Simulation summary

SrZrNi$_4$P$_4$ [C2/m, No. 12], neutral V$_\text{P}$ (site 1 of 2), supercell size: 30 atoms by GGA-PBEsol => density of states within about 0.4 eV of the Fermi energy 0.448 states/eV per atom
CaAl2CGe [P3m1], neutral Ge vacancy, 30-atom cell by GGA-PBE => density of states within about 0.4 eV of the Fermi energy 0.265 states/eV per atom
HfNbCrN$_3$ [P3m1, No. 156], neutral V$_\text{Hf}$, supercell size: 24 atoms by PW91 (remark: doubtful: the cells may differ in a second way, such as a distortion that only some of them made, so their differences needn't come from the stated change) => density of states within about 0.4 eV of the Fermi energy 0.287 states/eV per atom, degree of spin polarisation around E$_F$ 1.88 %, total magnetization of the cell 10.08 Bohr magnetons, largest single-site spin moment (m$_{max}$) 2.562 Bohr magnetons
WN [P63/mmc] by r2SCAN+rVV10 => density of states within about 0.4 eV of the Fermi energy 0.307 states/eV per atom